First-principles data

Calculations on an O atom (bonded to 4 In; 2.80 Å from the defect) at an O vacancy holding two H (charge +2; as one H on metal and a hydroxyl; the missing O was bonded to 1 In and 2 Ga; nearest metals Ga at 1.8 Å, Ga at 1.9 Å, In at 2.4 Å, Ga at 3.4 Å and In at 3.8 Å) in non-crystalline In-Ga oxide of metal composition In:Ga = 1:1 with HSE06 on r2SCAN geometries (remark: such values missed their lab check; a learned potential made the glass) yield a nuclear quadrupole coupling constant C_Q of ¹⁷O of 2.14 MHz. Calculations on gaseous CHCl2Br (name: bromodichloromethane) with ωB97X-D3(BJ) yield a net Hirshfeld charge on the C atom of -0.01 e, a net Hirshfeld charge on the H atom of 0.07 e, a charge on each chlorine atom by Hirshfeld partitioning of -0.02 e and a net Hirshfeld charge on the Br atom of -0.01 e. With RPBE//rev-vdW-DF2, we obtain for SiFN(CH3)2* → SiN(CH3)2* + F* on the Si-terminated C54-TiSi2(111) surface (remark: not checked against measurements) a reaction energy with each species adsorbed separately of 0.28 eV. Calculations on a Ga atom (bonded to 4 O; 3.56 Å from the defect) at interstitial H (charge -1; as a hydroxyl; nearest metals Ga at 2.4 Å, Ga at 2.4 Å, Ga at 2.5 Å, In at 2.7 Å and In at 2.9 Å) in amorphous phase of In-Ga-Zn-O with 1:4:1 cation stoichiometry with DFT-r2SCAN (remark: such values missed their lab check; a learned potential made the glass; metals trap two of the electrons, and in HSE06 such forms are almost never as stable as charge +1; includes a lasting rearrangement of the glass) yield a ⁷¹Ga quadrupole coupling constant (C_Q) of 22.3 MHz and an asymmetry parameter of the nuclear quadrupole interaction of 0.47. Calculations on the aqueous cleavage of the In-As bond of In(OH)2(H2O)-AsH2 (a cluster model of InAs) by acid hydrolysis with H3O⁺ (3 further explicit waters, etchant at 1 mol/L, hydrolysis) with LC-ωPBE-D3(BJ)/SMD//B3LYP-D4 (remark: this method missed its lab check; the change with temperature is unreliable; the metal has fewer neighbors than in many solids, so may react far more easily than its film; the metal may hold too few waters; ωB97M-V's barriers on metals are below measured ones) yield a log₁₀(k_TST/s⁻¹) per bond (80 °C, [etchant] = 1 M) of 0.7 and a log₁₀(k_TST/s⁻¹) per bond (160 °C, [etchant] = 1 M) of 2.9. With RPBE//rev-vdW-DF2, we obtain for cyclo[C(CH3)(SiI)CHCHCHCH]* → cyclo[C(CH3)(Si)CHCHCHCH]* + I* on Si-terminated PtSi(011) (b < a < c) (remark: the saddle has no imaginary mode on a rigid slab) an activation energy (E_a) relative to the adsorbed reactant state of 0.00 eV. Calculations on Ta at the Ru(0001)/TiN(111) coincidence interface with N-terminated TiN (Γ = 1/1.01 atoms/nm², 16:13 interface supercell, twisted by 13.9°, TiN lattice strained 0.3% and 0.3%) with DFT-r2SCAN (remark: this method missed its lab check; an idealized interface, with no sites tried inside the TiN) yield a solute-induced change in the work of separation per solute atom in the Rice-Wang model, solute on the Ru side after fracture (negative = embrittling) of 1.30 eV and a change in work of separation per area for cleavage that leaves the solute on ruthenium of 0.21 J/m^2. Calculations on layered hexagonal GaN alloyed with La (8.33% of the cation sublattice), flat layers imposed (film constrained in plane to the (0001) net of the wurtzite phase, equibiaxial strain +3%, alloy modeled by one Ga44La4N48 SQS) with DFT-r2SCAN (remark: not checked against measurements) yield a unit-cell dimension a of 3.354 Å and a lattice constant c of 4.957 Å. With RPBE on PBEsol geometries, we obtain for interstitial boron atom at the 1/2⟨110⟩ edge dislocation in Ir (iridium) [Fm-3m] (slip vector 1/2⟨110⟩ on (111), line sense along ⟨112⟩, one defect per 9.4 Å of dislocation length) (remark: the same calculation in r2SCAN missed its lab check in other metals) a dislocation binding energy E_b (E_b > 0 means attraction) of 1.51 eV. Calculations on the reaction Mo(cht)(CO)3 → Mo(cht)(CO)2* + CO (Mo(cht)(CO)3 = tricarbonyl(cycloheptatriene)molybdenum) at a full inhibitor layer of (dimethylamino)trimethylsilane (bound by SiMe3(NMe2) + H* → SiC3H9* + C2H7N; 2.7 per nm²), less one molecule per cell, on amorphous Al2O3 surface with an OH density of 7.2 nm⁻² (lateral cell area 1.11 nm², under 10 Pa of gas) with transition-state theory on ωB97M-V//r2SCAN+rVV10 (remark: not checked against measurements; one patch of a glass that a learned potential made; the slab has a lower form; with estimated vibrations) yield an activation energy from the local Arrhenius slope for gaseous product desorption at 250 °C of 0.23 eV and a log10 k_des (k_des in s⁻¹) for the gaseous product at 250 °C of 12.1. Calculations on the reaction Si-H + NH3 → Si-NH2 + H2 of one molecule with one Si-H bond in hydrogenated amorphous silicon carbonitride (SiCN:H) with 39% H (modelled as Si36N22C28H54) (at one 1.49 Å bond picked for a low product, with the attacked Si bonded to 1 H, 2 N and 1 C, and the leaving H to 1 Si) with r2SCAN+rVV10 (remark: barely checked against measurements; the glass is a bond-switching model; other bonds change too; probably about 0.2 eV too low, to judge by coupled cluster on molecules) yield an E_TS (vs. free gas + empty glass) of 1.14 eV and an E_a (from the molecule's lowest state next to the bond) of 1.47 eV. With DFT-r2SCAN, we obtain for Fe at an interstitial site in alpha-gallium oxide (remark: this charge state isn't settled) an iron Bader net charge at a total defect charge of +5 of 1.93 e and an iron Bader net charge at a total defect charge of +2 of 1.37 e. With LDA on r2SCAN+rVV10 geometries, we obtain for a substrate-free HfO2 film 6 cation layers thick, cut parallel to the (010) plane of the monoclinic P21/c crystal (-1.5% in-plane biaxial strain, unpassivated) (remark: not checked against measurements) a specific surface energy (mean of both faces, relative to the equally strained crystal) of 1.70 J/m^2, an E − E_bulk(monoclinic P21/c, unstrained) of 451.8 meV per cation, an E_rel of the parent bulk at equal strain (ref. unstrained bulk m-phase, P21/c) of -0.3 meV per cation and an absolute vacuum-level difference between the two surfaces of 0.00 eV. Calculations on the reaction SiH3OCH(CH2N(CH3)2)(CH3)* → SiH2OCH(CH2N(CH3)2)(CH3)* + H* on Ni/Si-terminated NiSi(010) (axes b < a < c) with harmonic transition-state theory on optB88-vdW//rev-vdW-DF2 (remark: the same calculation in rev-vdW-DF2 missed its lab check on barriers; it probably has a faster way to split) yield a log10 of the forward rate constant in s⁻¹ at 200 °C of 12.9, a log10 of the forward rate constant in s⁻¹ at 300 °C of 12.9, a log10 of the forward rate constant in s⁻¹ at 400 °C of 13.0, a log10 of the site-normalized backward rate constant in s⁻¹ at unit coverages, 300 °C of 6.6 and a common logarithm of the reaction probability per molecule striking the surface from the gas at 300 °C of 0.0. With LAK on r2SCAN geometries, we obtain for an O atom (neighbours Ga at 1.86 Å (which has 4 O), Zn at 1.96 Å (4 O), In at 2.15 Å (6 O); 2.49 Å from the defect) at an O vacancy (charge +2; the missing O was bonded to 1 Ga and 3 Zn; nearest metals Zn at 2.1 Å, Ga at 2.3 Å, Zn at 2.5 Å, Zn at 2.6 Å and Zn at 3.1 Å) in amorphous phase of In-Ga-Zn-O with 1:3:6 cation stoichiometry (remark: such values missed their lab check; a learned potential made the glass; includes a lasting rearrangement of the glass; the sign means little, as η is near 1) a nuclear quadrupole coupling constant C_Q of ¹⁷O of 4.00 MHz and an asymmetry parameter of the nuclear quadrupole interaction of 0.99. With DD-RSH-CAM, we obtain for Cl at an interstitial site in 2H-molybdenum disulfide [P63/mmc] a shortest Cl–S bond length, q = +1 of 1.91 Å and a shortest Cl–S bond length, q = -1 of 2.62 Å. Calculations on the aqueous cleavage of the Si-Si bond of Si(OH)-Si at a corner of a ten-atom cage cut from silicon and capped with H, as on a (111) face (a cluster model of silicon) by HF (3 extra explicit H2O, [etchant] = 1 M, associative pathway) with ωB97M-V/C-PCM//B3LYP-D4 (remark: this method missed its lab check) yield a G(reactant complex) − G(separated reactants) at 25 °C of 21.1 kJ/mol, a G_rel of the 1st intermediate (adduct, T = 25 °C, referenced to separated reactants) of 72.0 kJ/mol, a G_rel of intermediate 2 after bond scission and attachment of a new group to the center (25 °C, reference: separated reactants) of 94.3 kJ/mol, a Gibbs free energy of TS3 (2 H transfers) relative to the separated reactants at 25 °C of 93.7 kJ/mol and a G_rel of the product complex (25 °C, reference: infinitely separated reactants) of -65.1 kJ/mol. With LAK, we obtain for an a-HfO2 dielectric layer contacted on both sides by Ru(0001) (IF2) (remark: one small model of the interface; the same calculation in HSE06 failed its lab check on electron barriers) a p-type Schottky barrier height (Fermi level to oxide VBM) of 2.34 eV. Calculations on dissociative electron capture by gaseous GeH(CF3) to form the GeH⁻ anion and neutral CF3 with B2GP-PLYP-D3(BJ)//ωB97X-D3(BJ) (remark: not checked against measurements) yield a thermodynamic threshold energy at 0 K of 1.57 eV. Calculations on perovskite SrTiO3 with 1 Hf for Ti in 4 formula units ((111) film at +2% biaxial strain, space group P1, pseudocubic axes a ≤ b ≤ c, single domain at 0 K and fixed strain) with DFT (LDA) (remark: the same calculation in r2SCAN+rVV10 missed its lab check; for one orientation of the dopants; seems to include a switch that may be irreversible; the cell is polar, so this may be a frozen ferroelectric's response; omits the quantum motion that keeps real SrTiO3 non-polar) yield an out-of-plane dielectric constant between fields of ±1 MV/cm of 185, an electric-field-induced polarisation at 1 MV/cm along the stiffer of the two film-normal directions of 16.19 μC/cm² and an out-of-plane energy storage density at 1 MV/cm (stiffer polarity) of 5.35 J/cm³. With rev-vdW-DF2, we obtain for the reaction CH3C(CH3)C(CH3)CH3* → CH3C(CH2)C(CH3)CH3* + H* on Ru(0001) (remark: this method missed its lab check) an activation energy (E_a) relative to the adsorbed reactant state of 0.21 eV and a transition-state level on the energy profile, with the gas-phase reactant as zero of -0.98 eV. With RPBE//rev-vdW-DF2, we obtain for AlI adsorbed on (110)-oriented, Al/Ni-terminated NiAl after prior adsorption of 3.2 I atoms per nm² (cell cross-section 0.94 nm^2) (remark: the same calculation in rev-vdW-DF2 missed its lab check on clean surfaces) an E_ad (negative = bound) of -2.16 eV and an adsorption energy penalty vs. the clean surface (positive = weaker binding) of -0.11 eV. Calculations on the reaction SiMe3(NMe2) → SiMe3* + NMe2* (opening one of the surface's Si-O bonds; SiMe3(NMe2) = (dimethylamino)trimethylsilane) on SiO2(101) in the α-cristobalite phase functionalized with Si-H groups at 4.9 nm⁻² (simulation cell cross-section 1.63 nm²) with rev-vdW-DF2//r2SCAN+rVV10 (remark: r2SCAN+rVV10 missed its lab check on barriers) yield an activation energy from the adsorbed state of 1.80 eV and an energy of the transition state with respect to the separated reactants of 1.41 eV. With RPBE//rev-vdW-DF2, we obtain for MoO2Cl2(ads) on Si-terminated MoSi2(112), tetragonal phase (remark: the same calculation in rev-vdW-DF2 missed its lab check on binding energies; some starts fell apart, so it may be short-lived) a ΔG_ads (harmonic approximation, 200 °C, 10 Pa) of 0.03 eV, a ΔG_ads (harmonic approximation, 300 °C, 10 Pa) of 0.32 eV and a ΔG_ads (harmonic approximation, 400 °C, 10 Pa) of 0.60 eV. Calculations on Cr on Sc's site in ScAl7N8 [Cm] (an ordered alloy) with DFT-r2SCAN yield a shortest Cr–N bond length, q = +3 of 1.76 Å and an off-center displacement of Cr (charge state +3) of 0.04 Å. Calculations on MoO2Cl2 on 4H-SiC(0001) terminated by one H atom per surface Si atom (molecularly adsorbed at 1.02 per nm²) with r2SCAN+rVV10 yield a surface deformation energy of 0.00 eV, a deformation energy of the adsorbate of 0.00 eV, an interaction energy of the strained adsorbate and surface in the distortion/interaction analysis of -0.30 eV, a nonlocal dispersion component of E_ads of -0.24 eV, a ΔZPE_ads of 0.01 eV and a highest normal-mode wavenumber of the adsorbate in the harmonic approximation of 1032 cm⁻¹. Calculations on adsorbed CCCH2CH(O)CC on W(110) with rev-vdW-DF2 yield an adsorbate net charge from Bader charge analysis of -3.17 e, an adsorption-induced work function shift Δφ for a surface area of 1.14 nm² per adsorbate of -0.44 eV and an upper end of the adsorbate's harmonic vibrational spectrum of 3000 cm⁻¹. With r2SCAN-D4//ωB97X-D3(BJ), we obtain for gaseous GaO(OH) (name: hydroxooxogallium) (remark: not checked against measurements) a vertical IE of 10.12 eV, a first adiabatic ionization energy of 9.91 eV, an EA_v of 0.67 eV, an EA_ad of 1.35 eV and an anion vertical electron detachment energy (VEDE) of 2.47 eV. Calculations on the gas-phase ion-pair formation e⁻ + GaMe2(PH3) → GaMe(PH3)⁺ + CH3⁻ + e⁻ with B2GP-PLYP-D3(BJ)//ωB97X-D3(BJ) (remark: not checked against measurements) yield a thermodynamic threshold energy at 0 K of 8.46 eV. Calculations on the reaction Ge (second layer) + Si (top layer) → Ge (top layer) + Si (second layer) (direct exchange between the top two layers; the two bonded atoms swap places directly, with no adatom or vacancy to help) on clean silicon (001) 2×1 surface under an equibiaxial in-plane strain of −1.5% (periodic surface cell, 2.29 nm²) with transition-state theory on HSE06-D3(BJ)//r2SCAN+rVV10 (remark: not checked against measurements; a bare dimer is flat rather than buckled in some state; its electronic state is in doubt) yield a decadic logarithm of the kinetic constant for passing over the barrier, k in s⁻¹, at 400 °C of 1.6, a decadic logarithm of the kinetic constant for passing over the barrier, k in s⁻¹, at 600 °C of 4.3, a decadic logarithm of the kinetic constant for passing over the barrier, k in s⁻¹, at 800 °C of 6.0 and a decadic logarithm of the kinetic constant for passing over the barrier, k in s⁻¹, at 1000 °C of 7.2. Calculations on the reaction of WO2Cl2 with N2H4 to form WO2(NH2NH)Cl and HCl in the gas phase with PW6B95-D3(BJ)//ωB97X-D3(BJ) (remark: the same calculation in ωB97M-V missed its lab check on transition metals' reaction enthalpies) yield an enthalpy of reaction at 298 K of 8.9 kJ/mol. Calculations on a freestanding [110]-oriented nanowire, 0.42 nm in diameter, of CoSi (cobalt monosilicide) [P213] (8 atoms per unit cell, composition Co4Si4) with RPBE on rescaled r2SCAN geometries (remark: not checked against measurements; partly reconstructed from the ideal cut) yield a formation energy per atom relative to the parent bulk crystal at 0 K of 1.456 eV per atom and an excess energy per unit nominal surface area at 0 K of 2.23 J/m^2.